* TlLuTe2 [R-3m], F on Te's site: r²SCAN+rVV10 with HSE06 band edges (0/+) donor level above the valence band 0.53 eV, (0/+) donor level below the conduction band 0.43 eV
* MgTiN2 [I4_1/amd, No. 141], (101) slab, top layer MgN, then TiN: r2SCAN surface energy σ 1.48 J m-2
* orthorhombic palladium diselenide [Pbca, No. 61], isolated Rh solute atom: r²SCAN+rVV10 (remark: it replaces Pd; with a chemical potential of -0.94 eV for the replaced atom) solution energy relative to the elemental solute -0.89 eV
* Ni(BF4)F [C2/c], (010) surface, ending in 2 F over B, from the bulk band edges: r²SCAN+U EA 4.44 eV
* HZO [Pc, No. 7], oxygen self-interstitial neighboring a substitutional fluorine impurity at the oxygen site (O(i)–F(O)), an ordered alloy: r2SCAN (remark: the host may rearrange around F_O–O_i(+1); F_O–O_i(-1) has rearranged away from the named sites) (−/+) transition level above the valence band 1.06 eV
* Fe2Co3Ge [P-3m1], (10-10) surface, ending in half a plane of CoGe over FeCo: r2SCAN Δz of surface Co (positive away from the slab center) -0.20 angstrom, Δz of surface Ge (positive away from the slab center) -0.04 angstrom
* diamond cubic silicon, silicon self-interstitial neighboring a substitutional phosphorus dopant (Si(i)–P(Si)): HSE06 (remark: P_Si–Si_i(-1) has rearranged away from the named sites; shallow levels aren't counted) lowest stable net charge -1 e
* Ca3Au2Ga4 [C2/m], (100) surface, ending in Ca over Ga and, on the other side, ending in Au over Ga: r2SCAN avg. surface energy γs 0.92 J m-2, average isotropic surface stress (positive = tensile) 0.3 N/m
* C36 Laves phase HfZn2, (10-10) slab, top layer a half layer of Zn, then Hf2Zn3: r2SCAN Δz of surface Zn (positive away from the slab center) -0.11 angstrom
* Ba2MgSi2O7 [C2/c], (010) surface, ending in 2 Ba over 2 O: r2SCAN surface energy σ 0.83 J m-2
* Cu2Al2TeSe3 [C2, No. 5], (001) slab, top layer Se, then Al, from the bulk band edges: HSE06 ionization potential 6.00 eV
* B2 LaCd, (100) slab, top layer a half layer of Cd, then La: r2SCAN workfunction 3.63 eV
* LaInO3 [P63/mmc], (11-20) surface, ending in LaInO3 over LaInO3: r2SCAN occupied surface-state level above the bulk VBM 0.39 eV, direction-averaged surface stress (tensile positive) 0.6 N/m
* AgCuCdSiSe4 [I-4], P on Si's site: r²SCAN with HSE06 band edges (0/+) donor level above the valence band 1.13 eV, (0/+) donor level below the conduction band 0.24 eV
* bixbyite In2O3 [Ia-3], C on O's site next to Mo on In's site: HSE06 (remark: the host may rearrange around C_O–Mo_In(+8); C_O–Mo_In(+8) may not be converged; C_O–Mo_In(+6) has rearranged away from the named sites; C_O–Mo_In(+6) may not be converged; the host may rearrange around C_O–Mo_In(+6); a level of C_O–Mo_In may be missing) (6+/8+) transition level above the valence band 0.49 eV, (6+/8+) transition level below the conduction band 2.11 eV
* ZnSiAsP [I2_12_12_1, No. 24], vacant arsenic site (Vac(As)): r²SCAN with HSE06 band edges emission FWHM at 300 K for hole capture in charge state -1 0.36 eV
* Bi2O2(SO4) [C2/c]: r2SCAN average volume per atom 13.1 Å^3/atom
* diamond-cubic germanium, oxygen interstitial neighboring a substitutional boron dopant (O(i)–B(Ge)): HSE06 binding energy Eb (B(Ge)^{-} + O(i)^{0} -> (B(Ge)–O(i))^{-}, positive = bound) 0.99 eV
* AgZn2GaO4 [I-42m, No. 121], substitutional strontium impurity at the silver site (Sr(Ag)): HSE06 (remark: further charges may be stable) (0/+) donor level above the valence band 1.62 eV, (0/+) donor level below the conduction band 0.03 eV
* chalcopyrite silver aluminum telluride, (101) slab, top layer Te, then Al, from the bulk band edges: HSE06 EA 3.58 eV
* Bi3In5S12 [C2/m, No. 12], sulfur-on-bismuth antisite (S(Bi)), site 4i at 0.32 0 0.77: r²SCAN with HSE06 band edges (remark: further charges may be stable) (−/+) transition level above the valence band 1.26 eV, (−/+) transition level below the conduction band 0.83 eV
* SrZnSn(PO4)2 [P-1, No. 2], substitutional lanthanum impurity at the strontium site (La(Sr)): r²SCAN with HSE06 band edges (0/+) donor level above the valence band 2.81 eV, (0/+) donor level below the conduction band 1.71 eV
* PbSe [Cmcm], (111) surface, ending in PbSe over PbSe: r²SCAN+rVV10 surface energy σ 0.39 J m-2
* HgBeS2 [I-42d, No. 122], (102) slab, top layer S, then Hg2Be2S2, from the bulk band edges: r2SCAN EA 4.38 eV
* CaAgScS3 [P21/m], Sc on Ca's site: r²SCAN with HSE06 band edges (0/+) donor level above the valence band 1.54 eV, (0/+) donor level below the conduction band 0.02 eV
* neodymium perchlorate [P6_3/m, No. 176], (10-11) slab, top layer O (out of 4 O), then O (out of ClO), O (out of ClO), Cl (out of ClO), O, Cl (out of ClO), 3 O (out of 4 O) and O, from the bulk band edges: HSE06 (remark: 4f levels left out) ionization potential 10.22 eV
* neodymium bismuthide [Fm-3m, No. 225], (100) slab, top layer NdBi, then NdBi: r²SCAN+rVV10 surface energy σ 0.68 J m-2
* Na2CO3 [C2/m], (001) surface, ending in half a plane of Na over 2 O: r2SCAN Δz of surface Na (positive away from the slab center) 0.05 angstrom
* HfZrSbP [P63mc], (10-11) surface, ending in Sb over Zr and P: r2SCAN workfunction 4.28 eV
* MgB2C2 [Cmce, No. 64], substitutional nitrogen impurity at the carbon site (N(C)), site 8e at 0.25 0.43 0.25: r²SCAN with HSE06 band edges (0/+) donor level above the valence band 1.84 eV, (0/+) donor level below the conduction band 0.05 eV
* spinel zinc thioaluminate, hydrogen interstitial (H(i)): HSE06 (−/+) transition level above the valence band 2.34 eV, (−/+) transition level below the conduction band 1.09 eV
* gamma-TiCu, (101) slab, top layer a half layer of Ti, then Cu: r2SCAN workfunction 3.71 eV